{"formula": "ZnBe2S3", "sg": "Fdd2", "xc": "r2SCAN", "r²SCAN bandgap excluding SOC [eV]": 3.55}